Compound  Case  Theory  Remark  E$_{max}$(proposed path) − E(adsorbed reactant) [eV]  Highest energy on the proposed pathway, relative to the vapor-phase reactant [eV]
the reaction Rh(CH2CHCH2)(CO)2* → Rh(CH2CHCH2)(CO)* + CO* on Rh(111) precovered with 2.0 CH2CHCH2 per nm²  1.01 nm² cell  rev-vdW-DF2  this method missed its lab check on clean surfaces' barriers; no saddle, as the path falls straight to the products; the top lies below the separated reactants or products  -0.09  -3.30